DFT results

Q: What does PET-OMat-S (machine-learned potential) give for Cu5AuPt4 (P4/mmm)?
A: The bulk modulus is 176 GPa.

Task: estimate the DFT (PBEsol) result for PdGe (P6_3/mmc).
Answer: bulk modulus 142 GPa